{"compound": "Pt2Si", "space_group": "I4/mmm", "system": "Pt excess of 0.2 at.%", "method": "RPBE + transition-state theory with r²SCAN vibrations", "remark": "the same calculation in r2SCAN missed its lab check on diffusion in compounds; a lower path may exist", "E_a of Pt net-transport diffusivity (not tracer) at 300 °C, ∥ c [eV]": 2.85, "log₁₀ of the c-axis Pt diffusivity for net mass transport (not the tracer diffusivity) in cm²/s at 100 °C": -37.1, "log₁₀ of the c-axis Pt diffusivity for net mass transport (not the tracer diffusivity) in cm²/s at 300 °C": -23.6, "log₁₀ of the c-axis Pt diffusivity for net mass transport (not the tracer diffusivity) in cm²/s at 400 °C": -19.9}
{"compound": "Pt2Al3", "space_group": "P-3m1", "system": "stoichiometric crystal", "method": "RPBE + transition-state theory with r²SCAN vibrations", "remark": "the same calculation in r2SCAN missed its lab check on diffusion in compounds; a lower path may exist", "E_a of Pt net-transport diffusivity (not tracer) at 300 °C, ∥ c [eV]": 4.16, "log₁₀ of the c-axis Pt diffusivity for net mass transport (not the tracer diffusivity) in cm²/s at 100 °C": -55.7, "log₁₀ of the c-axis Pt diffusivity for net mass transport (not the tracer diffusivity) in cm²/s at 300 °C": -36.1, "log₁₀ of the c-axis Pt diffusivity for net mass transport (not the tracer diffusivity) in cm²/s at 400 °C": -30.6}
{"compound": "AlPt", "space_group": "P213", "system": "Pt excess of 0.2 at.%", "method": "r²SCAN + transition-state theory with r²SCAN vibrations", "remark": "this method missed its lab check on diffusion in compounds; a lower path may exist", "E_a of the net-transport (non-tracer) diffusivity of Pt at 300 °C [eV]": 1.78, "log10 D_Pt (cm²/s) at 100 °C, net transport, not tracer": -28.8, "log10 D_Pt (cm²/s) at 300 °C, net transport, not tracer": -20.4, "log10 D_Pt (cm²/s) at 400 °C, net transport, not tracer": -18.1, "diffusion prefactor D_0 for net transport of platinum, not tracer [cm²/s]": 2e-05, "activation volume for net-transport (non-tracer) diffusion of Pt [atomic volumes]": 0.81}